Within HSE06, a neutral N vacancy (next to 6 Sc) in ScInN2 (Pmmm) (24-atom cell, from the pure elements) (remark: doubtful: it includes the strain energy of another functional's geometry) is found to have an E_form of 4.64 eV.